Computed values

Formula; Symmetry; Method; ΔE_f [eV atom⁻¹]
orthorhombic FeZr3; Immm, no. 71; r2SCAN; 0.04